First-principles data

Q: What does r2SCAN on r2SCAN+rVV10 geometries give for the reaction Ge-S + HBr → Ge-Br + H-S of one molecule with one Ge-S bond in amorphous GeS2 (mean over 3 typical bonds) (remark: the same calculation in r2SCAN+rVV10 missed its lab check on reaction energies; a learned potential made the glass)?
A: The reaction energy (from the free gas and the empty glass, negative if favourable) is 0.26 eV.

Q: What does r2SCAN+rVV10 give for the band of the antisymmetric C-H stretch of CH2 bonded to C and Ir (one mode per cell) at the reacting site after the step Pt(MeCp)Me3 → C9H15Pt* + H* (Pt(MeCp)Me3 dissociates at a C-H bond of the ring's methyl) on Ir(111), with a quarter layer of O in fcc hollows (2×2) (1.0 nm² cell) (remark: not checked against measurements; the product may have lower forms)?
A: The infrared intensity (per cell, field normal to the surface) is 0.3 km/mol.

Task: estimate the RPBE result for manganese cluster containing 5 atoms, supported on molybdenum(110) (unreacted on the surface) (remark: the same calculation in r2SCAN+rVV10 missed its lab check).
Answer: energy of the heaped or upright form less the flat-lying form 1.05 eV

Q: What does RPBE//r2SCAN+rVV10 give for the reaction NH2(surface) + HBr(g) → Br(surface) + NH3(g) on GaN(10-10) with NH2 singly capping each uppermost Ga and H singly capping each uppermost N, 6.1 NH2 per nm² of which are substituted by Br (periodic surface cell, 0.99 nm² in area) (remark: not checked against measurements)?
A: The mean reaction energy (from zero up to this coverage) is -0.76 eV and the mean reaction energy (from 4.1 per nm² up to this coverage) is -0.36 eV.